Computed values

Compound; Theory; Remark; Thermodynamic energy threshold E_thr at 0 K [eV]
gas-phase dissociative ionization e⁻ + AlCl2(NHMe) → AlCl(NHMe) + Cl⁺ + 2 e⁻; PBE0-D3(BJ)//ωB97X-D3(BJ); not checked against measurements; 17.93
gas-phase dissociative ionization e⁻ + MgH(NHMe) → MgH + NHMe⁺ (rearranged) + 2 e⁻; PBE0-D3(BJ)//ωB97X-D3(BJ); not checked against measurements; 9.07
the gas-phase ion-pair formation e⁻ + SF5Cl → SF4Cl⁺ + F⁻ + e⁻; r2SCAN-D4//ωB97X-D3(BJ); not checked against measurements; 9.98
fragmentation of an isolated SiCl3(OCH2CF3) molecule into SiCl3⁻ and OCH2CF3 upon electron attachment; ωB97M-V//ωB97X-D3(BJ); not checked against measurements; 2.01